lutetium-doped AlN, rocksalt phase, doping level 16.7% of cation sites, zero external stress, random alloy modelled by one Al₄₀Lu₈N₄₈ SQS; DFT-r2SCAN (remark: not checked against measurements); a 4.195 Å
titanium disilicide (Cmcm), Si-rich by 0.2 at.%; PBEsol + transition-state theory with r2SCAN vibrations (remark: the same calculation in r2SCAN missed its lab check on diffusion in compounds; leaves out a mechanism that could be faster; a lower path may exist); Ea of the net-transport (non-tracer) diffusivity of Si along a at 300 °C 2.25 eV; log10 of the mass-transport (non-tracer) diffusion coefficient of Si along the a axis in cm²/s at 100 °C -30.5; log10 of the mass-transport (non-tracer) diffusion coefficient of Si along the a axis in cm²/s at 300 °C -19.9; log10 of the mass-transport (non-tracer) diffusion coefficient of Si along the a axis in cm²/s at 400 °C -17.0
removal of one neutral fluorine atom from gaseous SiF₂(NH₂)⁻ to leave SiF(NH₂)⁻; ωB97M-V//ωB97X-D3(BJ) (remark: not checked against measurements); ΔE_diss(0 K) 6.57 eV
CH₂CNC(ads) on Ir(111); RPBE//rev-vdW-DF2 (remark: the same calculation in rev-vdW-DF2 missed its lab check); formation energy referenced to gas-phase CH₄, NH₃ and H₂ 5.58 eV
InP(100)-(2×2), ending in P dimers with one H each; HSE06 ΔSCF on r2SCAN+rVV10 geometries (remark: its lab check passed, but had no case like this); phosphorus 2p3/2 ionisation energy (interior line, approx. 6 Å below the surface, relative to vacuum, calibrated against a single measured line) 133.21 eV
L21 GaTiNi₂, after r2SCAN structural relaxation; r2SCAN + spin-orbit coupling (remark: the lattice has imaginary phonons at 295 K in one or more functionals); product of bulk resistivity and electron mean free path, ρ₀λ, for constant mean free path 9.77 ×10⁻¹⁶ Ω m²
shorted MIM capacitor with a wurtzite Al₀.₆₇Sc₀.₃₃N(0001) dielectric and Pt(111) electrodes, 8 cation planes thick, ordered alloy with zigzag chains of the rarer cation, fcc Pt strained to fit the film, abrupt single-domain model, with 1/3 N removed and 1/3 O added for each outermost cation at its top interface, at the top electrode; PBEsol on r2SCAN+rVV10 geometries (remark: the same calculation in r2SCAN+rVV10 missed its lab check; includes any change in the interface's bonding); change in electron barrier height on polarisation reversal (pointing away from the electrode minus towards it) 0.50 eV
short-circuited Mo(110)/Hf₀.₅Zr₀.₅O₂(001)/Mo(110) capacitor with a polar Pca2_1 film, 8 cation planes thick, ordered alloy, bcc Mo strained to fit the film, single domain, polarization counted from cubic fluorite, with Si in place of all the outermost cations at its top interface, polarized away from the top interface; HSE06 band edges on the r2SCAN+rVV10 line-up (remark: this method missed its lab check); n-type Schottky barrier with polarisation pointing away from the interface 1.92 eV; electron barrier height for polarization directed toward the interface 1.90 eV; hole barrier Φh at the interface with negative bound polarization charge 3.89 eV; hole barrier height for polarization directed toward the interface 3.91 eV
atomic O adsorbed on Si-terminated tetragonal MoSi2(112) precovered with 7.3 O per nm², supercell area of 1.24 nm²; rev-vdW-DF2 (remark: this method missed its lab check on clean surfaces; the surface itself rearranges; the layer rearranges into a lower form than its reference; the layer has a lower arrangement that the search missed; may include a further rebuilding of the surface); formation energy w.r.t. H₂O(g) + H₂(g) -2.26 eV; ΔE_ads relative to the clean surface (positive = weaker adsorption) -1.37 eV
a-SiO₂ with a surface OH coverage of 4.1 per nm², reaction [C4H10O2Si]H* + MoCl5 → [C4H10O2Si]MoCl4* + HCl at a full inhibitor layer of butyltrihydroxysilane (bound by Si(nBu)(OH)3 + H* → SiC4H11O2* + H2O; 2.8 per nm²), less one molecule per cell,, surface cell area 1.45 nm²; r2SCAN+rVV10 (remark: an unconfirmed saddle; one patch of a glass that a learned potential made; the slab has a lower form); reacting H-Cl distance at the transition state 1.47 Å; reacting Mo-O distance at the transition state 1.95 Å; reacting O-H distance at the transition state 1.32 Å; reacting Mo-Cl distance at the transition state 2.67 Å
gas-phase reaction TiCl3(NEt2) → TiCl3(NHEt) + C2H4; PBE0-D3(BJ) (remark: not checked against measurements); single-step enthalpy barrier at 298 K 288.1 kJ mol⁻¹; ΔS^‡ for one step at 298 K, 1 bar 6 J/(mol K)
gaseous [ScMe3]2; PBE0-D3(BJ); d_min(Sc-C), central atom to ligand 2.180 Å; longest center-to-ligand Sc-C distance 2.353 Å; IAO net atomic charge on the central scandium atom 1.38 e; central-atom Sc charge from Bader charge analysis 1.91 e; separation of the two central atoms 3.077 Å
interstitial molecular H₂ in amorphous In-Ga-Zn-O with In:Ga:Zn of 5:1:3, EC − EF = 0 eV, reference: H₂(g); DFT-r2SCAN (remark: a learned potential made the glass; not checked against measurements); σ(E_form) over void-adjacent sites (intact H₂, q = 0) 0.15 eV
a-HfO₂ with a surface OH coverage of 6.7 per nm², reaction O-H* + HfCl4 → O-HfCl3* + HCl at a full inhibitor layer of hexanethiol (bound by HexSH + OH* → C6H13S* + H2O; 4.2 per nm²), surface cell area 1.19 nm², p = 10 Pa; transition-state theory on ωB97M-V//r2SCAN+rVV10 (remark: not checked against measurements; from a constrained structure, not a true saddle; one patch of a glass that a learned potential made; the separated products may be too high; the true top may be higher; with estimated vibrations); base-10 logarithm of the per-site net rate in s⁻¹ at 150 °C, assuming no competing reactions -4.7; base-10 logarithm of the per-site net rate in s⁻¹ at 250 °C, assuming no competing reactions -4.0; base-10 logarithm of the per-site net rate in s⁻¹ at 350 °C, assuming no competing reactions -3.6
Co(0001) slab with H adatoms in threefold fcc sites at full monolayer coverage, surface Co atom (bonded to 3 H and 9 Co; level with the surface's top heavy atom; one of 16 alike); r2SCAN ΔSCF on r2SCAN+rVV10 geometries (remark: about the mean of a spin-split line); ΔBE(Co 2p3/2) vs. the substrate peak -0.05 eV; initial-state term of ΔEB(Co 2p3/2) relative to the substrate line 0.10 eV; final-state (screening) contribution to the Co 2p3/2 binding energy shift from the substrate line -0.15 eV
amorphous InGaZnO4, O atom (bonded to 1 In and 2 Ga; 2.42 Å from the defect) at an O vacancy (charge 0; the missing O was bonded to 3 In and 1 Ga; nearest metals In at 1.5 Å, In at 2.1 Å, Ga at 2.5 Å, In at 2.8 Å and Ga at 3.5 Å); LAK on r2SCAN geometries (remark: such values missed their lab check; a learned potential made the glass); ¹⁷O C_Q -3.54 MHz
(2×1)-reconstructed Si(100) surface with each dimer atom capped by a single F, etch step (*Ge)(*Si)(*SiF)SiF + F2(g) → (*Ge)(*SiF)SiF2 + *SiF (F2 breaking the Si-Si back bond; Ge in place of one of the site's Si neighbours), cell area 1.18 nm²; r2SCAN+rVV10 (remark: not checked against measurements); product energy relative to the separated reactants -7.25 eV
Ga₂O₃ in the amorphous state, Ga atom (neighbours O at 1.93, 1.98, 2.02 and 2.03 Å; nearest metal Ga at 2.72 Å; 1.66 Å from the defect) with the most spin in its sphere at an O vacancy (charge +1; the missing O was bonded to 3 Ga; nearest metals Ga at 1.7 Å, Ga at 1.7 Å, Ga at 2.5 Å, Ga at 3.1 Å and Ga at 3.1 Å); LAK on r2SCAN geometries (remark: a learned potential made the glass; this form is never the stable one in HSE06); s-projected atomic spin population (PAW sphere) 0.107 electrons; p-orbital spin population in the atom's PAW sphere 0.079 electrons; d contribution to the atomic spin moment inside the PAW sphere 0.011 electrons
bare Mo(110) surface, reaction Mo(C6H6)2 → C12H11Mo* + H* (by C-H scission), surface cell area 1.12 nm²; r2SCAN+rVV10 (remark: crowded by its periodic images); qB(reacting Mo, TS) from Bader charge analysis 0.22 e; qB(reacting C, TS) from Bader charge analysis -0.35 e; qB(reacting H, TS) from Bader charge analysis -0.13 e
Nb(110) with 3.3 F per nm² on its terrace, etch step *NbF3 + *F → NbF4(g) (the Nb is an adatom, and takes F from the terrace), 1.23 nm² cell; RPBE//r2SCAN+rVV10 (remark: not checked against measurements; the initial surface has a lower form; the open-shell product is less sure); reaction energy to the separated products 1.75 eV
Rh₆MgAs₄ (P-6m2), after r2SCAN structural relaxation; r2SCAN + spin-orbit coupling; average Fermi velocity 3.18 ×10⁵ m/s
excess Ru atom in non-crystalline Zn₂SiO₄, q = +3, midgap Fermi level, mean over the most stable site in each supercell; DFT-r2SCAN (remark: not checked against measurements; a learned potential made the glass); formation energy with μ_Ru = E(bulk Ru) 2.38 eV; solution energy with a gas-phase Ru atom as reference -3.90 eV
splitting of Al(CH₃)I* into AlI* and CH₃* on the Al₃Ti(110) surface with aluminum as the outermost layer; RPBE//rev-vdW-DF2; activation energy from the adsorbed reactant 0.47 eV
Pd₄Nb₅As₄ (I4/m), after r2SCAN structural relaxation; LAK + Boltzmann transport with a constant mean free path (remark: not checked against measurements); transverse Lorentz-force magnetoresistance Δρ/ρ (mean over three axes, B × MFP = 100 T nm) 2.2 %; transverse Lorentz-force magnetoresistance Δρ/ρ (mean over three axes, B × MFP = 1000 T nm) 63 %; longitudinal orbital MR (three-axis average, field × mean free path = 100 T nm) 0.86 %; longitudinal orbital MR (three-axis average, field × mean free path = 1000 T nm) 20 %
InAs (F-43m) with Sn on 3.12% of the In sites (5.6×10²⁰ cm⁻³), periodic array of neutral dopants, at the undoped r2SCAN+rVV10 lattice, no spin-orbit coupling; HSE06 on r2SCAN geometries (remark: not checked against measurements); doped-to-undoped band velocity ratio at the Fermi surface, corrected for supercell band folding 0.97; spectral weight of the band crossing EF after unfolding 81 %; Sn-projected weight of the band at EF 5.8 %; projected weight of the undoped band on the atom to be replaced, at the Fermi surface 1.9 %
amorphous In-Ga-Zn oxide (In:Ga:Zn = 1:3:2), O atom (bonded to 2 Ga and 1 Zn; 3.03 Å from the defect) at interstitial H (charge +1; as a hydroxyl; nearest metals Ga at 2.5 Å, In at 2.6 Å, Zn at 2.7 Å, Ga at 2.9 Å and Ga at 3.3 Å); DFT-r2SCAN (remark: not checked against measurements; a learned potential made the glass; without the cell's charged background, about 0.2 eV higher per unit of positive charge; with the core hole its sign may differ); initial-state chemical shift of the O 1s binding energy from its mean in the defect-free film 0.07 eV; initial-state chemical shift of the O 1s XPS binding energy from the same atom's defect-free value 0.00 eV
In₃Ir (P4₂/mnm), after r2SCAN structural relaxation; r2SCAN + spin-orbit coupling; ρλ along the a axis at constant λ 60.2 ×10⁻¹⁶ Ω m²; ρ₀λ product along c (constant mean free path approximation) 43.2 ×10⁻¹⁶ Ω m²; resistivity × mean free path (constant MFP, based on direction-averaged conductivity) 53.2 ×10⁻¹⁶ Ω m²
Chevrel phase Mo₆LuS₈, after r2SCAN structural relaxation; r2SCAN + spin-orbit coupling + Boltzmann transport with a constant mean free path (remark: the same calculation in r2SCAN missed its lab check; so anisotropic that a polycrystal's value can lie far from the mean); apparent carrier concentration from the magnitude of the mean Hall coefficient at 295 K 0.388 ×10²² cm⁻³; Hall-effect mobility at 295 K per nm of carrier mean free path 3.36 cm²/Vs
theta-copper dialuminide (I4/mcm), Ag_Cu defect; DFT-r2SCAN (remark: not checked against measurements); P_min, lowest principal value of the elastic dipole tensor Pij (P > 0 for expansion) 5.8 eV; intermediate principal elastic dipole component (sign convention: positive = expansive) 5.8 eV; maximum eigenvalue of the elastic dipole tensor Pij (positive = expansive) 7.6 eV
zinc-blende InSb (F-43m), Sn on In's site; r2SCAN+rVV10; Bader charge of the Sn atom in charge state +1 0.42 e
SiGe (F-43m) with Ga on 1.56% of the Si sites (3.7×10²⁰ cm⁻³), ordered alloy, periodic array of neutral dopants, at the undoped r2SCAN lattice; DFT-r2SCAN (remark: the same calculation in HSE06 missed its lab check); SOC-induced change in optical effective mass (undoped host, rigid bands, same hole concentration) 14 %
the gas-phase dissociative electron attachment e⁻ + SiMe(SiH3) → Si(SiH3)⁻ + CH3; CCSD(T)//ωB97X-D3(BJ) (remark: not checked against measurements); thermochemical reaction threshold ΔE(0 K) 1.27 eV